First-principles data

C4 Er4 Ni13 [Cmmm]; r2SCAN; C44 60.7 GPa; C55 58.0 GPa; C66 86.2 GPa